DFT results

| compound | case | functional | remark | abs. face-to-face vacuum-level offset [eV] |
|---|---|---|---|---|
| free-standing Hf0.5Zr0.5O2 slab (parent phase: tetragonal P42/nmc, orientation: (001), cation layers: 4) | orientation given in the axes of a 3.6 × 3.6 × 5.2 Å cell, Hf planes alternating with Zr planes, 2 H2O per surface, in-plane cell area 26 Å² | PBEsol on r2SCAN+rVV10 geometries | not checked against measurements; it may have no barrier to the lower form; sensitive to the arrangement of H; only metastable | 0.54 |